DFT results

1. hydroxylated monoclinic HfO2(-111), with 2.3 terminal OH and 2.3 bridging OH per nm², reaction O-[C3H9Si]* + MoO2Cl2 → O-MoO2Cl* + [C3H9Si]Cl at a full inhibitor layer of (dimethylamino)trimethylsilane (bound by SiMe3(NMe2) + H* → SiC3H9* + C2H7N; 3.1 per nm²), 1.31 nm² cell: r2SCAN+rVV10 (remark: an unconfirmed saddle) d(Si–Cl) of the reacting pair at the TS 2.41 Å, d(Mo–O) of the reacting pair at the TS 1.86 Å, d(Si–O) of the reacting pair at the TS 1.91 Å, d(Mo–Cl) of the reacting pair at the TS 2.52 Å
2. Mo native oxide, modeled as a-MoO3 with 4.1 OH/nm², reaction O-[C4H12NSi]* + HfCl4 → O-HfCl3* + [C4H12NSi]Cl at a full inhibitor layer of bis(dimethylamino)dimethylsilane (bound by SiMe2(NMe2)2 + H* → SiC4H12N* + C2H7N; 2.0 per nm²), 1.46 nm² periodic slab model: r2SCAN+rVV10 (remark: an unconfirmed saddle; one patch of a glass that a learned potential made) d(Si–Cl) of the reacting pair at the TS 3.18 Å, d(Hf–O) of the reacting pair at the TS 2.24 Å, d(Si–O) of the reacting pair at the TS 2.89 Å, d(Hf–Cl) of the reacting pair at the TS 2.41 Å
3. wurtzite CoO(0001) with 5.7 bridging OH per nm² (a model of native cobalt oxide), reaction O-[C3H9Si]* + HfCl4 → O-HfCl3* + [C3H9Si]Cl at a full inhibitor layer of (dimethylamino)trimethylsilane (bound by SiMe3(NMe2) + H* → SiC3H9* + C2H7N; 2.8 per nm²), 1.40 nm² periodic slab model: r2SCAN+rVV10 d(Si–Cl) of the reacting pair at the TS 3.02 Å, d(Hf–O) of the reacting pair at the TS 1.92 Å, d(Si–O) of the reacting pair at the TS 2.30 Å, d(Hf–Cl) of the reacting pair at the TS 2.42 Å
4. bare Cu(111), reaction Si2Cl6 → Si(SiCl3)Cl2* + Cl* at a full inhibitor layer of aniline (bound by aniline → C6H6N* + ½ H2; 5.4 per nm²), less one molecule per cell,, 1.48 nm² cell: r2SCAN+rVV10 d(Si–Cl) of the reacting pair at the TS 2.54 Å, d(Cl–Cu) of the reacting pair at the TS 3.24 Å
5. hydroxylated wurtzite ZnO(0001), with 5.6 bridging OH per nm², reaction O-[C3H9Si]* + HfCl4 → O-HfCl3* + [C3H9Si]Cl at a full inhibitor layer of (dimethylamino)trimethylsilane (bound by SiMe3(NMe2) + H* → SiC3H9* + C2H7N; 2.8 per nm²), less one molecule per cell,, 1.44 nm² cell: r2SCAN+rVV10 (remark: an unconfirmed saddle; the polar slab has an unscreened field) d(Si–Cl) of the reacting pair at the TS 2.18 Å, d(Hf–O) of the reacting pair at the TS 1.95 Å, d(Si–O) of the reacting pair at the TS 2.18 Å, d(Hf–Cl) of the reacting pair at the TS 2.62 Å